At the r2SCAN+rVV10 shifted to the HSE06 gap level, DyCe3K4S8 (#166) (remark: 4f levels left out) shows an onset of direct absorption at 1 per μm of 2.96 eV, a computed onset above band gap of 0.09 eV, an onset of direct absorption at 10 per μm of 5.43 eV, a direct absorption at 589 nm of 0.00 per μm and an efficiency of an ideal solar cell 0.5 μm thick by direct absorption of 4.6 %. According to r2SCAN+U shifted to the HSE06 gap, MoCeF6 (#149) has an onset of direct absorption at 1 per μm of 5.97 eV, a computed onset above band gap of 1.48 eV, an onset of direct absorption at 10 per μm of 6.13 eV, a direct absorption at 589 nm of 0.00 per μm and an efficiency of an ideal solar cell 0.5 μm thick by direct absorption of 0.0 %.